First-principles data

low quartz (silicon(IV) oxide); DFT-r2SCAN; relative energy E_rel (reference: P6422 structure): -8.24 meV per atom
rutile (titanium(IV) oxide); DFT-PBEsol; relative energy E_rel (reference: P6422 structure): -106.2 meV per atom
niobium disilicide (Fm-3m, cubic); DFT-PBE; relative energy E_rel (reference: P6422 structure): 911.3 meV per atom
tetragonal rutile tin(IV) oxide; rigid-ion Morse (force field); relative energy E_rel (reference: P6422 structure): -521.2 meV per atom
WSi2 (P6/mmm); PET-OMat-S (machine-learned potential); relative energy E_rel (reference: P6422 structure): 657.6 meV per atom
CO2 (P6222); PW91; relative energy E_rel (reference: P6422 structure): 0.00 meV per atom